Calculated properties

With PBE0-D3(BJ)//ωB97X-D3(BJ), we obtain for the gas-phase dissociative ionization e⁻ + GeH2(OMe)2 → GeH2(OMe) + OCH3⁺ (rearranged) + 2 e⁻ (remark: not checked against measurements) a 0 K thermochemical limit for the reaction of 11.02 eV.

Calculations on the gas-phase dissociative ionization e⁻ + GeF2Br2 → GeF2Br + Br⁺ + 2 e⁻ with B2GP-PLYP-D3(BJ)//ωB97X-D3(BJ) (remark: not checked against measurements) yield a 0 K thermochemical limit for the reaction of 14.94 eV.

Calculations on gas-phase dissociative attachment (e + Rh(OH) → OH + Rh⁻) with PBE0-D3(BJ)//ωB97X-D3(BJ) (remark: not checked against measurements; an atom's spin-orbit lowering may be too small) yield a 0 K thermochemical limit for the reaction of 2.00 eV.

Calculations on the gas-phase dissociative ionization e⁻ + BEtCl2 → BCl2 + C2H5⁺ + 2 e⁻ with ωB97M-V//ωB97X-D3(BJ) (remark: not checked against measurements) yield a 0 K thermochemical limit for the reaction of 12.46 eV.

With CCSD(T)//ωB97X-D3(BJ), we obtain for the gas-phase dissociative electron attachment e⁻ + InMeF → InMe + F⁻ (remark: not checked against measurements) a 0 K thermochemical limit for the reaction of 0.27 eV.

With CCSD(T)//ωB97X-D3(BJ), we obtain for the gas-phase ion-pair formation e⁻ + GeHMeCl2 → GeHMeCl⁺ + Cl⁻ + e⁻ (remark: not checked against measurements) a 0 K thermochemical limit for the reaction of 8.09 eV.

Calculations on the polar dissociation of an isolated MoClI molecule to MoCl⁺ and I⁻ by electron impact with ωB97M-V//ωB97X-D3(BJ) (remark: not checked against measurements) yield a 0 K thermochemical limit for the reaction of 7.63 eV.

With CCSD(T)//ωB97X-D3(BJ), we obtain for the gas-phase dissociative ionization e⁻ + GeH2(NH2) → GeH2⁺ (as loosely held pieces) + NH2 + 2 e⁻ (remark: not checked against measurements) a 0 K thermochemical limit for the reaction of 11.41 eV.

Calculations on dissociative electron attachment to gas-phase TeOF2 yielding TeOF⁻ + F with ωB97M-V//ωB97X-D3(BJ) (remark: not checked against measurements) yield a 0 K thermochemical limit for the reaction of 2.08 eV.

Calculations on the reaction GeH3(SH)(g) + e⁻ → GeH3(g) + SH⁺(g) + 2e⁻ with PBE0-D3(BJ)//ωB97X-D3(BJ) (remark: not checked against measurements) yield a 0 K thermochemical limit for the reaction of 13.63 eV.

With B2GP-PLYP-D3(BJ)//ωB97X-D3(BJ), we obtain for the gas-phase dissociative electron attachment e⁻ + PhEt → C8H9⁻ (SMILES C[CH]c1ccccc1) + H (parent molecule: ethylbenzene) (remark: not checked against measurements) a 0 K thermochemical limit for the reaction of 2.90 eV.

Calculations on the gas-phase dissociative ionization e⁻ + CH2=CMeCOOMe → CH3C(CH2)CO2 + CH3⁺ + 2 e⁻ (parent molecule: methyl methacrylate) with CCSD(T)//ωB97X-D3(BJ) yield a 0 K thermochemical limit for the reaction of 13.53 eV.